First-principles data

With PBEsol, we obtain for substitutional silicon on the aluminum site (SiAl) in L12 Pt3Al (1 in 8) a mean density of states in a window of roughly ±0.4 eV centred on EF of 0.550 states/eV per atom. Calculations on tetragonal Nb2Ir6Al3Si in I4mm, No. 107 with r2SCAN (remark: doubtful) yield an energy relative to the composition-weighted average of NbIr3Al2 and NbIr3Si2 in their P4/mmm forms of -38.68 meV atom⁻¹. With PBEsol+D3(BJ), we obtain for orthorhombic B2NP(110) surface in Pmc2_1, No. 26 (10.0 Å film) (remark: doubtful: it includes the strain energy of another functional's geometry) a surface formation energy of 1.02 J/m2. With PBEsol, we obtain for tantalum on a lattice site (TaRu) in hcp ruthenium in P6_3/mmc, No. 194 (1 in 36) a ΔE_sub of -0.59 eV. Calculations on a neutral vacant indium site (Va_In) in hexagonal V3InC2 in P6_3/mmc, No. 194 (48-atom cell, from the pure elements) with LDA (remark: doubtful: it includes the strain energy of another functional's geometry) yield an E_form of 1.81 eV. With r2SCAN+D3(BJ), we obtain for neutral arsenic on the aluminum site (AsAl) (site 1 of 3) in monoclinic Ga4Al3As6Sb in Cm, No. 8 (56-atom cell) a calculated energy of the lowest unoccupied state relative to the highest occupied state of 0.080 eV. Calculations on a (001) film of WCr2 (about 13 Å thick, with V for the outermost Cr) with r2SCAN (remark: doubtful) yield a calculated band gap of 0.00 eV. Calculations on tetragonal ZrHg in P4/mmm, No. 123 with r2SCAN yield a lattice parameter a of 3.155 Å and a lattice parameter c of 4.257 Å. When ZrHg (P4/mmm) is measured, a = 3.15, c = 4.17 Å (tetragonal, AuCu type). Calculations on the (110) surface of Rb2KOCl in Cmcm (7.9 Å film) with HSE06 yield a mean nearest-neighbor separation of 2.703 Å, a separation of the film's two opposite outermost atomic planes of 6.609 Å and a smallest interatomic separation of 2.524 Å. With PBEsol, we obtain for orthorhombic Zr4TiC4N in Imm2, No. 44 a mean atomic volume of 12.0 Å^3/atom. Calculations on a neutral vacant barium site (VBa) (site 1 of 2) in rhombohedral Ba4TaRu3O12 in R-3m, No. 166 (40-atom cell, from the pure elements) with PBEsol (remark: doubtful) yield an E_form of 6.03 eV. Calculations on a neutral vacant bismuth site (VBi) (next to 3 I, 2 S and 1 Te) in a sheet of Bi2STeI2 (36-atom cell) with HSE06 (remark: doubtful) yield a CBM depth below vacuum of 5.00 eV. Calculations on substitutional arsenic on the sulfur site (AsS) (site 2 of 2) in monoclinic SrCa5S6 in C2/m, No. 12 (1 in 24) with PBEsol yield a calculated largest energy gap near the Fermi level of 1.578 eV and a calculated energy of the lowest unoccupied state relative to the highest occupied state of 0.000 eV. With r2SCAN, we obtain for tetragonal Zr2Cu2Zn in P4/mbm, No. 127 a mean density of states in a window of roughly ±0.4 eV centred on EF of 0.832 states/eV per atom. With optB88-vdW, we obtain for trigonal Ti6Al2N in P-3m1, No. 164 a mean density of states in a window of roughly ±0.4 eV centred on EF of 1.010 states/eV per atom. Calculations on neutral aluminum on the gallium site (AlGa) (next to 3 P and 1 Sb) in monoclinic Ga4Al2P3Sb3 in Pm, No. 6 (24-atom cell) with HSE06 yield a calculated largest energy gap near the Fermi level of 0.593 eV and a calculated energy of the lowest unoccupied state relative to the highest occupied state of 0.593 eV.